DFT results

lone cobalt atom on a free-standing one-layer 1T-HfSe<sub>2</sub> membrane with two Se vacancies, one in each face and as near each other as possible, TS for passing through the sheet / r2SCAN+rVV10 / deformation energy of the sheet: 0.22 eV
one Co atom on free-standing nanoporous graphene with a F-terminated one-ring pore (6 C atoms removed, 6 rim atoms each bonded to one F), TS for passing through the sheet / r2SCAN+rVV10 / deformation energy of the sheet: 1.80 eV